Relaxed structures from a DFT study of SiH2Cl2 adsorbed on GaN(0001), with three F for every four top Ga atoms

They can include metastable forms and reference structures, such as a clean host or a free molecule. Learned potentials proposed many of the starting structures, and made any amorphous part.

A slab (Cl2F9Ga48H11N48Si), relaxed in r2SCAN+rVV10 with the first 57 atoms held:
119
Lattice="11.0056 0 0 -5.5028 9.5311 0 0 0 32" pbc="T T F"
H 1.827 0.012 5
H -0.903 1.589 5
H 1.827 3.165 5
H 7.33 3.189 5
H 4.599 4.766 5
H 7.33 6.342 5
H 1.827 6.366 5
H -0.903 7.943 5
H 1.827 9.519 5
N 7.339 0.003 6.02
N 4.586 1.589 5.953
N 10.085 1.589 6.02
N 1.836 3.18 6.02
N 7.339 3.174 6.02
N -0.917 4.766 5.953
N 4.582 4.766 6.02
N -3.667 6.357 6.02
N 1.836 6.351 6.02
N -0.921 7.943 6.02
N 4.586 7.943 5.953
N -3.667 9.528 6.02
Ga 3.708 0.068 6.603
Ga 0.917 1.589 6.64
Ga 6.341 1.589 6.603
Ga 3.708 3.109 6.603
Ga -1.795 3.245 6.603
Ga 0.839 4.766 6.603
Ga 6.42 4.766 6.64
Ga -1.795 6.286 6.603
Ga 3.708 6.422 6.603
Ga 0.917 7.943 6.64
Ga 6.341 7.943 6.603
Ga 3.708 9.463 6.603
N 3.668 0 8.559
N 9.171 0 8.559
N 0.917 1.589 8.559
N 6.42 1.589 8.559
N -1.834 3.177 8.559
N 3.668 3.177 8.559
N 0.917 4.766 8.559
N 6.42 4.766 8.559
N -1.834 6.354 8.559
N 3.668 6.354 8.559
N -4.586 7.943 8.559
N 0.917 7.943 8.559
Ga 1.834 0 9.197
Ga 7.337 0 9.197
Ga -0.917 1.589 9.197
Ga 4.586 1.589 9.197
Ga 1.834 3.177 9.197
Ga 7.337 3.177 9.197
Ga -0.917 4.766 9.197
Ga 4.586 4.766 9.197
Ga -3.668 6.354 9.197
Ga 1.834 6.354 9.197
Ga -0.917 7.943 9.197
Ga 4.586 7.943 9.197
N 1.825 0.001 11.139
N -0.914 1.6 11.134
N 4.583 1.588 11.143
N 1.826 3.176 11.134
N 7.338 3.186 11.137
N -0.92 4.77 11.15
N 4.595 4.771 11.136
N 1.834 6.348 11.139
N -3.664 6.351 11.148
N -0.919 7.939 11.134
N 4.592 7.934 11.134
N 1.836 9.525 11.143
Ga 6.426 1.6 11.74
Ga 0.914 1.591 11.807
Ga -1.834 3.184 11.803
Ga 3.657 3.195 11.759
Ga 0.913 4.761 11.811
Ga 6.423 4.771 11.809
Ga -1.833 6.356 11.813
Ga 3.669 6.354 11.801
Ga 0.91 7.923 11.768
Ga 6.42 7.938 11.808
Ga -1.847 9.519 11.763
Ga 3.697 9.53 11.756
N 0.901 1.59 13.737
N 6.426 1.586 13.722
N 3.663 3.188 13.696
N 9.152 3.186 13.746
N 0.918 4.757 13.748
N 3.669 6.344 13.733
N 0.912 7.938 13.719
N 6.419 7.94 13.743
N -1.838 9.529 13.719
N 3.692 9.529 13.691
N 6.43 4.758 13.752
N -1.814 6.389 13.765
Ga 1.879 9.504 14.139
Ga 4.554 1.605 14.159
Ga 1.802 0.006 14.398
Ga -0.918 1.595 14.395
Ga 1.825 3.17 14.404
Ga 7.341 3.189 14.371
Ga -0.91 4.773 14.411
Ga 4.584 4.773 14.392
Ga 1.849 6.33 14.402
Ga -3.663 6.366 14.411
Ga 4.59 7.929 14.397
Ga -0.907 7.964 14.372
H 4.77 1.497 16.009
F 2.017 0.026 16.131
F 9.824 1.544 16.121
F 2.02 3.034 16.132
F 4.589 4.542 16.125
F 1.69 6.525 16.13
F 4.413 8.018 16.128
F 7.157 0.137 16.152
F -1.032 4.76 16.153
F 7.379 6.27 16.155
Cl 7.027 2.847 16.673
Cl -0.741 8.408 16.656
Si 5.878 0.895 16.862
H 5.792 0.908 18.317

A slab (Cl2F9Ga48H11N48Si), relaxed in r2SCAN+rVV10 with the first 57 atoms held:
119
Lattice="11.0056 0 0 -5.5028 9.5311 0 0 0 32" pbc="T T F"
H 1.827 0.012 5
H -0.903 1.589 5
H 1.827 3.165 5
H 7.33 3.189 5
H 4.599 4.766 5
H 7.33 6.342 5
H 1.827 6.366 5
H -0.903 7.943 5
H 1.827 9.519 5
N 7.339 0.003 6.02
N 4.586 1.589 5.953
N 10.085 1.589 6.02
N 1.836 3.18 6.02
N 7.339 3.174 6.02
N -0.917 4.766 5.953
N 4.582 4.766 6.02
N -3.667 6.357 6.02
N 1.836 6.351 6.02
N -0.921 7.943 6.02
N 4.586 7.943 5.953
N -3.667 9.528 6.02
Ga 3.708 0.068 6.603
Ga 0.917 1.589 6.64
Ga 6.341 1.589 6.603
Ga 3.708 3.109 6.603
Ga -1.795 3.245 6.603
Ga 0.839 4.766 6.603
Ga 6.42 4.766 6.64
Ga -1.795 6.286 6.603
Ga 3.708 6.422 6.603
Ga 0.917 7.943 6.64
Ga 6.341 7.943 6.603
Ga 3.708 9.463 6.603
N 3.668 0 8.559
N 9.171 0 8.559
N 0.917 1.589 8.559
N 6.42 1.589 8.559
N -1.834 3.177 8.559
N 3.668 3.177 8.559
N 0.917 4.766 8.559
N 6.42 4.766 8.559
N -1.834 6.354 8.559
N 3.668 6.354 8.559
N -4.586 7.943 8.559
N 0.917 7.943 8.559
Ga 1.834 0 9.197
Ga 7.337 0 9.197
Ga -0.917 1.589 9.197
Ga 4.586 1.589 9.197
Ga 1.834 3.177 9.197
Ga 7.337 3.177 9.197
Ga -0.917 4.766 9.197
Ga 4.586 4.766 9.197
Ga -3.668 6.354 9.197
Ga 1.834 6.354 9.197
Ga -0.917 7.943 9.197
Ga 4.586 7.943 9.197
N 4.594 1.61 11.123
N 7.345 3.185 11.147
N -0.921 4.743 11.135
N 4.57 4.769 11.13
N 1.823 6.347 11.141
N 7.315 6.367 11.115
N -0.895 7.941 11.103
N 1.834 9.518 11.148
N -0.915 1.599 11.186
N 1.824 3.153 11.153
N 4.598 7.96 11.158
N -3.657 9.528 11.153
Ga 6.411 4.778 11.749
Ga -1.84 6.358 11.694
Ga 3.709 0.001 11.751
Ga 9.164 0.006 11.824
Ga 0.925 1.559 11.842
Ga 6.422 1.59 11.786
Ga 3.661 3.175 11.774
Ga 0.907 4.75 11.782
Ga 3.661 6.373 11.765
Ga -4.572 7.949 11.833
Ga 0.91 7.932 11.811
Ga 9.16 3.188 11.86
N -1.863 6.364 13.566
N -1.678 9.53 13.641
N 6.435 1.595 13.703
N 3.65 3.205 13.743
N 0.891 4.714 13.73
N 6.368 4.822 13.67
N 3.65 6.381 13.702
N 9.154 0.006 13.787
N 0.958 1.516 13.837
N 0.901 7.898 13.774
N -4.542 7.96 13.818
N 9.133 3.216 13.877
Ga 4.57 4.794 14.231
Ga 1.825 3.141 14.344
Ga -3.603 6.333 14.349
Ga 4.613 1.635 14.419
Ga 10.082 1.584 14.431
Ga 7.22 3.25 14.423
Ga -0.969 4.884 14.381
Ga 1.805 6.312 14.354
Ga -0.966 7.854 14.366
Ga 4.599 7.956 14.379
Ga -3.425 9.493 14.425
Ga 1.793 9.529 14.369
F -2.514 8.103 15.646
F 3.23 1.341 15.73
F 5.83 3.039 15.718
F 7.976 5.142 15.706
F -0.388 6.178 15.685
H 2.164 5.995 15.944
F 6.849 -0.001 16.087
F 4.587 7.745 16.139
F -0.841 1.659 16.195
F 4.176 5.045 16.205
Cl 1.464 3.573 16.693
Si 2.849 5.204 17.237
H 3.485 4.42 18.3
Cl 2.179 6.806 18.288

A slab (Cl2F9Ga48H11N48Si), relaxed in r2SCAN+rVV10 with the first 57 atoms held:
119
Lattice="11.0056 0 0 -5.5028 9.5311 0 0 0 32" pbc="T T F"
H 1.827 0.012 5
H -0.903 1.589 5
H 1.827 3.165 5
H 7.33 3.189 5
H 4.599 4.766 5
H 7.33 6.342 5
H 1.827 6.366 5
H -0.903 7.943 5
H 1.827 9.519 5
N 7.339 0.003 6.02
N 4.586 1.589 5.953
N 10.085 1.589 6.02
N 1.836 3.18 6.02
N 7.339 3.174 6.02
N -0.917 4.766 5.953
N 4.582 4.766 6.02
N -3.667 6.357 6.02
N 1.836 6.351 6.02
N -0.921 7.943 6.02
N 4.586 7.943 5.953
N -3.667 9.528 6.02
Ga 3.708 0.068 6.603
Ga 0.917 1.589 6.64
Ga 6.341 1.589 6.603
Ga 3.708 3.109 6.603
Ga -1.795 3.245 6.603
Ga 0.839 4.766 6.603
Ga 6.42 4.766 6.64
Ga -1.795 6.286 6.603
Ga 3.708 6.422 6.603
Ga 0.917 7.943 6.64
Ga 6.341 7.943 6.603
Ga 3.708 9.463 6.603
N 3.668 0 8.559
N 9.171 0 8.559
N 0.917 1.589 8.559
N 6.42 1.589 8.559
N -1.834 3.177 8.559
N 3.668 3.177 8.559
N 0.917 4.766 8.559
N 6.42 4.766 8.559
N -1.834 6.354 8.559
N 3.668 6.354 8.559
N -4.586 7.943 8.559
N 0.917 7.943 8.559
Ga 1.834 0 9.197
Ga 7.337 0 9.197
Ga -0.917 1.589 9.197
Ga 4.586 1.589 9.197
Ga 1.834 3.177 9.197
Ga 7.337 3.177 9.197
Ga -0.917 4.766 9.197
Ga 4.586 4.766 9.197
Ga -3.668 6.354 9.197
Ga 1.834 6.354 9.197
Ga -0.917 7.943 9.197
Ga 4.586 7.943 9.197
N -0.92 1.596 11.143
N 4.59 1.57 11.134
N 1.813 3.169 11.101
N -0.934 4.772 11.142
N 4.61 4.775 11.103
N -3.66 6.358 11.146
N 1.844 6.35 11.143
N 4.594 7.948 11.129
N 1.838 0.011 11.153
N 7.321 3.163 11.152
N -0.906 7.95 11.174
N 1.818 9.522 11.173
Ga 3.662 3.184 11.674
Ga 3.663 0.008 11.845
Ga 0.917 1.598 11.804
Ga 6.395 1.586 11.827
Ga 9.155 3.184 11.787
Ga 0.911 4.75 11.757
Ga 6.427 4.77 11.789
Ga 3.699 6.349 11.765
Ga -1.831 6.364 11.823
Ga 0.925 7.912 11.831
Ga -4.582 7.95 11.804
Ga 3.675 9.525 11.764
N 3.638 3.219 13.532
N 9.18 0 13.706
N 9.125 3.187 13.743
N 0.901 4.733 13.674
N 6.428 4.77 13.73
N 3.756 6.336 13.692
N -4.578 7.963 13.734
N 3.666 0.03 13.811
N 0.89 1.642 13.755
N 6.374 1.566 13.844
N -1.82 6.374 13.786
N 0.976 7.862 13.845
Ga 10.071 1.601 14.276
Ga 4.572 4.682 14.324
Ga 1.954 6.203 14.322
Ga 1.859 9.5 14.278
Ga 4.451 1.734 14.43
Ga 1.914 3.203 14.369
Ga 7.29 3.195 14.385
Ga -0.904 4.766 14.361
Ga -3.677 6.38 14.374
Ga 4.617 7.944 14.395
Ga 1.81 0.054 14.462
Ga -0.909 7.961 14.461
F 2.834 1.987 15.649
F 5.092 3.321 15.64
F 2.63 4.879 15.617
F 3.932 7.814 16.033
F 9.633 1.478 16.116
F -0.537 4.557 16.081
F 7.15 6.192 16.119
F -4.428 9.413 16.064
F 7.594 0.256 16.235
Cl -0.8 8.217 16.599
Cl 7.733 3.334 16.745
Si 8.264 1.319 17.372
H 7.064 1.213 18.23
H 9.392 1.04 18.27

A slab (Cl2F9Ga48H11N48Si), relaxed in r2SCAN+rVV10 with the first 57 atoms held:
119
Lattice="11.0056 0 0 -5.5028 9.5311 0 0 0 32" pbc="T T F"
H 1.827 0.012 5
H -0.903 1.589 5
H 1.827 3.165 5
H 7.33 3.189 5
H 4.599 4.766 5
H 7.33 6.342 5
H 1.827 6.366 5
H -0.903 7.943 5
H 1.827 9.519 5
N 7.339 0.003 6.02
N 4.586 1.589 5.953
N 10.085 1.589 6.02
N 1.836 3.18 6.02
N 7.339 3.174 6.02
N -0.917 4.766 5.953
N 4.582 4.766 6.02
N -3.667 6.357 6.02
N 1.836 6.351 6.02
N -0.921 7.943 6.02
N 4.586 7.943 5.953
N -3.667 9.528 6.02
Ga 3.708 0.068 6.603
Ga 0.917 1.589 6.64
Ga 6.341 1.589 6.603
Ga 3.708 3.109 6.603
Ga -1.795 3.245 6.603
Ga 0.839 4.766 6.603
Ga 6.42 4.766 6.64
Ga -1.795 6.286 6.603
Ga 3.708 6.422 6.603
Ga 0.917 7.943 6.64
Ga 6.341 7.943 6.603
Ga 3.708 9.463 6.603
N 3.668 0 8.559
N 9.171 0 8.559
N 0.917 1.589 8.559
N 6.42 1.589 8.559
N -1.834 3.177 8.559
N 3.668 3.177 8.559
N 0.917 4.766 8.559
N 6.42 4.766 8.559
N -1.834 6.354 8.559
N 3.668 6.354 8.559
N -4.586 7.943 8.559
N 0.917 7.943 8.559
Ga 1.834 0 9.197
Ga 7.337 0 9.197
Ga -0.917 1.589 9.197
Ga 4.586 1.589 9.197
Ga 1.834 3.177 9.197
Ga 7.337 3.177 9.197
Ga -0.917 4.766 9.197
Ga 4.586 4.766 9.197
Ga -3.668 6.354 9.197
Ga 1.834 6.354 9.197
Ga -0.917 7.943 9.197
Ga 4.586 7.943 9.197
N -0.907 1.585 11.145
N 1.844 3.166 11.121
N 7.322 3.191 11.14
N -0.929 4.746 11.087
N 1.827 6.359 11.147
N 7.322 6.366 11.121
N -0.893 7.954 11.123
N 4.592 1.59 11.151
N 4.571 4.78 11.152
N 4.585 7.938 11.185
N -3.666 9.519 11.152
N 1.846 9.526 11.172
Ga 0.89 4.751 11.727
Ga -1.827 6.346 11.69
Ga 9.191 0.009 11.833
Ga 0.936 1.588 11.796
Ga 6.431 1.593 11.783
Ga -1.835 3.182 11.762
Ga 3.667 3.183 11.782
Ga 6.406 4.796 11.788
Ga 3.643 6.356 11.85
Ga -4.579 7.937 11.845
Ga 0.918 7.934 11.838
Ga -1.828 9.519 11.784
N 0.819 4.692 13.611
N -1.792 6.329 13.55
N 0.965 1.591 13.727
N 3.669 3.164 13.747
N 9.148 3.185 13.694
N 6.391 4.836 13.725
N -1.786 9.517 13.737
N 9.213 0.04 13.819
N 6.444 1.625 13.765
N 3.594 6.346 13.833
N -4.555 7.921 13.828
N 0.922 7.927 13.816
Ga 4.596 1.583 14.237
Ga 1.815 3.237 14.348
Ga 7.342 3.281 14.259
Ga -0.858 1.666 14.361
Ga -0.97 4.804 14.405
Ga 4.553 4.77 14.432
Ga 1.699 6.192 14.428
Ga -3.509 6.351 14.391
Ga -0.961 7.839 14.363
Ga 4.589 7.927 14.429
Ga -3.618 9.519 14.438
Ga 1.855 9.526 14.382
F -2.678 5.013 15.619
F 0.035 6.155 15.634
F 2.316 4.575 15.685
F -2.349 7.695 15.68
F 1.957 0.605 16.103
F 5.083 4.402 16.106
F 7.212 0.06 16.162
F 4.603 7.888 16.193
Cl -0.405 2.746 16.303
F 7.251 2.744 16.299
Cl 4.546 1.457 16.736
Si 6.283 2.319 17.536
H 6.969 1.296 18.321
H 5.897 3.524 18.265

A slab (F9Ga48H9N48), relaxed in r2SCAN+rVV10 with the first 57 atoms held:
114
Lattice="11.0056 0 0 -5.5028 9.5311 0 0 0 28" pbc="T T F"
H 1.827 0.012 5
H -0.903 1.589 5
H 1.827 3.165 5
H 7.33 3.189 5
H 4.599 4.766 5
H 7.33 6.342 5
H 1.827 6.366 5
H -0.903 7.943 5
H 1.827 9.519 5
N 7.339 0.003 6.02
N 4.586 1.589 5.953
N 10.085 1.589 6.02
N 1.836 3.18 6.02
N 7.339 3.174 6.02
N -0.917 4.766 5.953
N 4.582 4.766 6.02
N -3.667 6.357 6.02
N 1.836 6.351 6.02
N -0.921 7.943 6.02
N 4.586 7.943 5.953
N -3.667 9.528 6.02
Ga 3.708 0.068 6.603
Ga 0.917 1.589 6.64
Ga 6.341 1.589 6.603
Ga 3.708 3.109 6.603
Ga -1.795 3.245 6.603
Ga 0.839 4.766 6.603
Ga 6.42 4.766 6.64
Ga -1.795 6.286 6.603
Ga 3.708 6.422 6.603
Ga 0.917 7.943 6.64
Ga 6.341 7.943 6.603
Ga 3.708 9.463 6.603
N 3.668 0 8.559
N 9.171 0 8.559
N 0.917 1.589 8.559
N 6.42 1.589 8.559
N -1.834 3.177 8.559
N 3.668 3.177 8.559
N 0.917 4.766 8.559
N 6.42 4.766 8.559
N -1.834 6.354 8.559
N 3.668 6.354 8.559
N -4.586 7.943 8.559
N 0.917 7.943 8.559
Ga 1.834 0 9.197
Ga 7.337 0 9.197
Ga -0.917 1.589 9.197
Ga 4.586 1.589 9.197
Ga 1.834 3.177 9.197
Ga 7.337 3.177 9.197
Ga -0.917 4.766 9.197
Ga 4.586 4.766 9.197
Ga -3.668 6.354 9.197
Ga 1.834 6.354 9.197
Ga -0.917 7.943 9.197
Ga 4.586 7.943 9.197
N 1.816 0.005 11.14
N 4.568 1.568 11.111
N 10.06 1.612 11.121
N 1.831 3.199 11.12
N 4.624 4.751 11.12
N 1.844 6.343 11.14
N 4.607 7.953 11.121
N 1.824 9.503 11.109
N 7.336 3.179 11.155
N -0.917 4.772 11.196
N -3.664 6.356 11.194
N -0.911 7.949 11.173
Ga 9.158 0.003 11.728
Ga 0.892 1.617 11.724
Ga 6.404 1.561 11.731
Ga 3.678 3.167 11.729
Ga 3.705 6.347 11.717
Ga 3.642 0.011 11.806
Ga 0.931 4.77 11.838
Ga 0.94 7.925 11.813
Ga -4.589 7.957 11.838
Ga 9.155 3.18 11.851
Ga 6.431 4.754 11.856
Ga -1.824 6.371 11.86
N 9.132 0.002 13.63
N 6.359 1.481 13.616
N 0.834 1.696 13.615
N 3.691 3.143 13.631
N 3.803 6.335 13.61
N 3.575 0.032 13.769
N 0.98 4.774 13.834
N 0.993 7.878 13.776
N -4.607 8 13.834
N 9.127 3.171 13.853
N 6.438 4.725 13.855
N -1.8 6.413 13.86
Ga 10.048 1.52 14.34
Ga 1.914 3.132 14.314
Ga 4.547 4.697 14.338
Ga 4.509 7.988 14.312
Ga 7.345 0.007 14.39
Ga 1.709 0.177 14.383
Ga 4.589 1.595 14.391
Ga 7.23 2.992 14.425
Ga -0.894 4.772 14.435
Ga 2.052 6.333 14.383
Ga -3.673 6.378 14.437
Ga -0.849 8.062 14.351
F 2.46 1.761 15.644
F 3.055 7.773 15.645
F -0.077 0.4 15.668
F 7.962 1.392 15.664
F 5.486 2.824 15.663
F 3.137 4.902 15.666
F -0.2 9.197 15.74
F -0.746 4.681 16.194
F 7.183 6.464 16.196
